Simulation summary

formula & symmetry & system & theory & remark & result \\
\hline
PbThSe & P4/nmm & - & r2SCAN & - & volume 28 Å³ per atom \\
C15 Laves phase BaPt2 & - & wavelength: 633, thickness: 10 & PBEsol, for the best-conducting or the mean polarisation & above a zero of ε1 at 0.72 eV that is too damped to count & energy of the lowest plasmon for the best-conducting or the mean polarisation 11.08 eV \\